{"compound": "zinc beryllium sulfide ZnBeS2", "space_group": "Pna21, No. 33", "method": "r²SCAN", "refractive index for light polarized along the a axis": 2.267, "refractive index n_b (E ∥ b)": 2.286, "refractive index for light polarized along the c axis": 2.301}